{"compound": "tetragonal Cu₃SbTe₄", "space_group": "I4̄2m, no. 121", "system": "neutral Cu_{Sb}, 40-atom supercell, elemental reference states", "method": "DFT-PBEsol", "energy of formation [eV]": 0.21}
{"compound": "trigonal Nb₃Mn₈Ir", "space_group": "P3m1, no. 156", "system": "neutral v_{Nb} (next to 1 Ir, 12 Mn and 3 Nb), 36-atom supercell, elemental reference states", "method": "optB86b-vdW", "remark": "doubtful: it includes the strain energy of another functional's geometry", "energy of formation [eV]": 3.61}
{"compound": "TiCuSb", "space_group": "I4/mmm", "system": "neutral Ti vacancy, 30-atom cell, from the pure elements", "method": "DFT-PBEsol", "energy of formation [eV]": 0.55}
{"compound": "monoclinic TiAl₂Cl₈", "space_group": "C2/c, no. 15", "system": "neutral v_{Ti}, 44-atom supercell, elemental reference states", "method": "rVV10", "energy of formation [eV]": 0.95}
{"compound": "monoclinic Mg₂Cd₅Se₂Te₅", "space_group": "Cm, no. 8", "system": "neutral v_{Se} (next to 1 Cd and 3 Mg), 42-atom supercell, elemental reference states", "method": "DFT-PBEsol", "remark": "doubtful: it relaxed to a cell whose proportions differ from the given one's by over 8%", "energy of formation [eV]": 3.41}
{"compound": "CaYSeS", "space_group": "R3m", "system": "neutral Ca-on-Y antisite, 28-atom cell, from the pure elements", "method": "DFT (LDA)", "remark": "doubtful: it includes the strain energy of another functional's geometry", "energy of formation [eV]": -0.32}
{"compound": "rhombohedral Mg₃Ga₂O₆", "space_group": "R3m, no. 160", "system": "neutral v_{Ga} (5-fold site), 33-atom supercell, elemental reference states", "method": "DFT-HSE06", "remark": "doubtful: it includes the strain energy of another functional's geometry", "energy of formation [eV]": 10.10}
{"compound": "trigonal MgPb₂SSe₂", "space_group": "P3m1, no. 156", "system": "neutral v_{Mg}, 24-atom supercell, elemental reference states", "method": "AM05", "remark": "doubtful: it includes the strain energy of another functional's geometry", "energy of formation [eV]": 3.35}
{"compound": "tetragonal Mg₅Sc₃", "space_group": "I4/mmm, no. 139", "system": "neutral Mg_{Sc} (8-fold site), 32-site supercell, μ_Mg at the Mg-rich limit", "method": "OFR2", "remark": "doubtful: it includes the strain energy of another functional's geometry", "energy of formation [eV]": 0.28}
{"compound": "monoclinic CsKIn₂I₄", "space_group": "P2/m, no. 10", "system": "neutral v_{I} (next to 1 Cs, 3 In and 2 K), 32-atom supercell, elemental reference states", "method": "r2SCAN+rVV10", "remark": "doubtful: it includes the strain energy of another functional's geometry", "energy of formation [eV]": 3.24}
{"compound": "trigonal La₃Y₂LuO₉", "space_group": "P3m1, no. 156", "system": "neutral v_{Y} (site 1 of 2), 30-atom supercell, elemental reference states", "method": "PET-OMat-S (machine-learned potential)", "energy of formation [eV]": 10.89}
{"compound": "SrRuFeGe2", "space_group": "I-4m2", "system": "neutral Ru vacancy, 25-atom cell, from the pure elements", "method": "DFT (LDA)", "remark": "doubtful: it includes the strain energy of another functional's geometry", "energy of formation [eV]": 1.00}
{"compound": "trigonal Zr₃Ta₂AlC₂", "space_group": "P3m1, no. 156", "system": "neutral v_{Ta} (site 1 of 2), 32-atom supercell, elemental reference states", "method": "DFT-PBEsol", "energy of formation [eV]": 3.68}
{"compound": "monoclinic Sc₂C₃N₆", "space_group": "C2/m, no. 12", "system": "neutral v_{C} (site 1 of 2), 33-atom supercell, elemental reference states", "method": "PET-OMAD-S (machine-learned potential)", "energy of formation [eV]": 2.36}
{"compound": "In3Ga5P8", "space_group": "Pmm2", "system": "neutral In vacancy (site 2 of 2), 32-atom cell, from the pure elements", "method": "WC", "remark": "doubtful: it includes the strain energy of another functional's geometry", "energy of formation [eV]": 3.37}
{"compound": "orthorhombic Zr₃AuC", "space_group": "Cmcm, no. 63", "system": "neutral Hᵢ, 30-atom supercell, elemental reference states", "method": "DFT-HSE06", "remark": "doubtful: it includes the strain energy of another functional's geometry", "energy of formation [eV]": -0.91}
{"compound": "IrNiGe2", "space_group": "Pmc21", "system": "neutral Ge vacancy (next to 2 Ge, 2 Ir and 4 Ni), 32-atom cell, from the pure elements", "method": "AM05", "remark": "doubtful: it includes the strain energy of another functional's geometry", "energy of formation [eV]": 3.14}
{"compound": "trigonal K₃Nb₂BiO₉", "space_group": "P3̄m1, no. 164", "system": "neutral v_{Nb}, 30-atom supercell, elemental reference states", "method": "MACE-MPA-0+D3(BJ) (machine-learned potential)", "remark": "doubtful", "energy of formation [eV]": 16.19}
{"compound": "tetragonal Y₄FeZn₃", "space_group": "P4/mmm, no. 123", "system": "neutral Zn_{Y} (8-fold site), 32-atom supercell, elemental reference states", "method": "DFT-HSE06", "remark": "doubtful: it includes the strain energy of another functional's geometry", "energy of formation [eV]": 0.42}
{"compound": "hexagonal BaAgBi", "space_group": "P6̄m2, no. 187", "system": "neutral Krᵢ, 24-atom supercell, elemental reference states", "method": "r2SCAN+SOC", "remark": "doubtful: it includes the strain energy of another functional's geometry", "energy of formation [eV]": 2.31}
{"compound": "tetragonal CoPd₂Ni₂", "space_group": "I4/mmm, no. 139", "system": "neutral v_{Pd}, 25-atom supercell, elemental reference states", "method": "MACE-MPA-0 (machine-learned potential)", "energy of formation [eV]": 1.63}
{"compound": "InGa2Al3P6", "space_group": "P3m1", "system": "neutral P vacancy (next to 3 Al and 1 Ga), 48-atom cell, from the pure elements", "method": "PBEsol+D3(BJ)", "remark": "doubtful: it includes the strain energy of another functional's geometry", "energy of formation [eV]": 4.06}
{"compound": "monoclinic TiV₂WSi₈", "space_group": "P2, no. 3", "system": "neutral Va_{V} (10-fold site), 36-atom supercell, elemental reference states", "method": "DFT-HSE06", "remark": "doubtful: it includes the strain energy of another functional's geometry", "energy of formation [eV]": 3.47}
{"compound": "tetragonal BaSr₄Ca₄", "space_group": "I4/mmm, no. 139", "system": "neutral Ba_{Ca}, 27-atom supercell, elemental reference states", "method": "DFT-HSE06", "remark": "doubtful: it includes the strain energy of another functional's geometry", "energy of formation [eV]": 0.15}